Formula	Space group	Case	Theory	Remark	γ$_{surf}$ [J/m^2]	measured
Ga2PAs	P3m1	(11-20) surface, 3.9 Å film	revPBE	-	0.37	-
CoRhAl2	P4/mmm	(110) surface, 8.3 Å film	r2SCAN+rVV10	doubtful: it includes the strain energy of another functional's geometry	2.43	-
niobium(II) oxide	Pm-3m, No. 221	(110) facet, 7.9 Å film	DFT-PBE	doubtful: it includes the strain energy of another functional's geometry	2.07	-
lanthanum copper oxyselenide	P4/nmm, No. 129	(100) facet, 8.0 Å film	r2SCAN+D4	doubtful: it includes the strain energy of another functional's geometry	0.94	-
Al$_{2}$Si$_{2}$O$_{7}$	C2/c, No. 15	(001) facet, 8.8 Å film	rigid-ion Morse (force field)	-	2.38	-
zinc blende cadmium(II) selenide	-	(110) facet, 6.5 Å film	PET-MAD-S 1.6 (machine-learned potential)	-	0.40	-
lautite (CuAsS)	-	(100) facet, 16.9 Å film	DFT (LDA)	doubtful: it includes the strain energy of another functional's geometry	0.67	-
Pt2Ga3	P-3m1	(0001) surface, 21.0 Å film	DFT-PBEsol	-	1.24	-
wurtzite gallium(III) antimonide	P6$_{3}$mc, No. 186	(10-10) facet, 7.5 Å film	WC	doubtful: it includes the strain energy of another functional's geometry	0.46	-
InBP$_{2}$	P3m1, No. 156	(11-20) facet, 7.3 Å film	DFT (LDA)	doubtful: it includes the strain energy of another functional's geometry	0.29	-
L12 Ag$_{3}$Au	Pm-3m, No. 221	(111) facet, 4.8 Å film	PET-OMAD-S (machine-learned potential)	-	0.98	-
θ-aluminum(III) oxide	C2/m, No. 12	(100) facet, 5.8 Å film	DFT-r2SCAN	-	0.75	Al2O3 (phase not stated): mean surface energy = 0.905 J/m² (polycrystal)
Hf2Ti2C3N	R-3m	(11-20) surface, 7.9 Å film	PET-OMAD-S (machine-learned potential)	-	3.41	-
CoCu	R-3m	(11-20) surface, 4.9 Å film	AM05	doubtful: it includes the strain energy of another functional's geometry	2.67	-
chalcopyrite-type zinc tin antimonide	-	(110) facet, 6.7 Å film	PET-OMAD-S (machine-learned potential)	-	0.50	-
CoNi$_{2}$Al$_{3}$	P-3m1, No. 164	(10-10) facet, 14.0 Å film	r2SCAN+rVV10	doubtful: it includes the strain energy of another functional's geometry	2.46	-
In$_{3}$Ga$_{3}$Sb$_{2}$As$_{4}$	Cm, No. 8	(010) facet, 12.8 Å film	DFT-r2SCAN	-	0.58	-
monoclinic InGaO$_{3}$	-	(100) facet, 12.7 Å film	PET-OMat-S (machine-learned potential)	-	0.39	-
Pb$_{2}$MgSeTe$_{2}$	I4mm, No. 107	(110) facet, 12.6 Å film	PET-OMat-S (machine-learned potential)	-	0.10	-
Ni2GeSi	Pmm2	(110) surface, 9.0 Å film	DFT-PBEsol	-	0.97	-
gallium sesquiselenide	R-3c, No. 167	(10-11) facet, 8.0 Å film	WC	-	-0.01	-
Ge2N2O	Cmc21	(010) surface, 8.7 Å film	DFT-PBEsol	-	1.62	-
fluorite-type strontium difluoride	-	(111) facet, 13.5 Å film	rev-vdW-DF2	doubtful: it includes the strain energy of another functional's geometry	0.48	surface energy = 0.356 J/m² (single crystal, (111) face, cleavage)
GeSiO$_{4}$	C222$_{1}$, No. 20	(110) facet, 15.2 Å film	MACE-MPA-0 (machine-learned potential)	-	0.92	-